stannite Cu2CdSiTe4, iridium on the cadmium site (IrCd), 1/4 substitution / MACE-MPA-0 (machine-learned potential) / energy of substitution 1.86 eV
Nb10Si6C (P-31m, No. 162) / r2SCAN+SOC / near-Fermi-level density of states (DOS, window half-width ≈ 0.4 eV) 0.447 states/eV per atom
InGa2Te3, neutral tellurium monovacancy (VTe) (site 2 of 6) in a sheet, 36-atom simulation cell / r2SCAN-L (remark: doubtful) / VBM depth below vacuum 5.18 eV
Ca4IrRh2PtSi4 (Pm, No. 6) / r²SCAN / formation energy per atom -0.88 eV/atom
KYbS2, (11-20) thin film, film thickness ~8 Å / PBEsol (remark: 4f levels left out) / conduction band minimum below the vacuum level 2.25 eV
Rb2As3 (Fmmm), neutral As vacancy (site 2 of 2), 30-atom cell, As-rich / HSE06 (remark: doubtful: it includes the strain energy of another functional's geometry) / ΔE_f 1.00 eV
TaNb3C2N2 (P-6m2, No. 187), neutral niobium monovacancy (VNb) (next to 6 N), 32-atom simulation cell / HSEsol+SOC / near-Fermi-level density of states (DOS, window half-width ≈ 0.4 eV) 0.299 states/eV per atom
La2Au4Ga3Al (C222, No. 21), zinc on the gold site (ZnAu) (site 2 of 3), 1/12 substitution / HISS / near-Fermi-level density of states (DOS, window half-width ≈ 0.4 eV) 0.371 states/eV per atom
HfTiSnS6 (Cm, No. 8), 2D form, 1L / HISS / calculated smallest direct gap 2.220 eV / harmonic average of the effective mass of holes over crystal directions 0.368 m_0
Ti2Pt2Se5Te3 (P3m1, No. 156), neutral selenium monovacancy (VSe) (site 4 of 5), 36 atoms per supercell, pure elements as reference / LDA (remark: doubtful: it includes the strain energy of another functional's geometry) / ΔE_f 2.29 eV
V4W5 (I4/mmm), (100) surface, 9.2 Å film / PBEsol / WF 3.85 eV
CsK2Au3C6 (C2/m, No. 12) / GAM / mean atomic volume 27.0 Å3/atom
WNi2 (Immm, No. 71), neutral nickel monovacancy (VNi), 27-atom simulation cell / PBEsol / near-Fermi-level density of states (DOS, window half-width ≈ 0.4 eV) 0.639 states/eV per atom
Sr2TeH2 (100) (I4/mmm, No. 139), thickness t = 6.2 Å / PBEsol / surface energy per unit area 1.01 J/m^2
HfZrS2Se2 (C2/m, No. 12), 2D form, 3-layer slab / r2SCAN+rVV10 / harmonic average of the effective mass of holes over crystal directions 0.233 m_0
CeIr2Sn2 (Cmme, No. 67), lanthanum on the cerium site (LaCe), 1/6 substitution / EV93 / near-Fermi-level density of states (DOS, window half-width ≈ 0.4 eV) 1.159 states/eV per atom / DOS spin polarization near E_F 46.58 % / net μ_spin per cell 4.318 μ_B / maximum atom-resolved spin moment 0.782 μ_B